Simulation summary

r2SCAN+rVV10 predicts that one Ar atom in amorphous Ta3N5 network (at one cell's bottleneck, in a ring of 5 Ta and 5 N atoms, centred 1.58 Å from the nearest atom of the undisturbed glass, closest contact Ar to N 2.49 Å, at the transition state) (remark: a learned potential made the glass; bonds of the glass change; a lower path may be missing) has a q_Bader(Ar) of -0.08 e, a maximum host-atom displacement of 1.74 Å and an E_strain (glass) of 3.98 eV.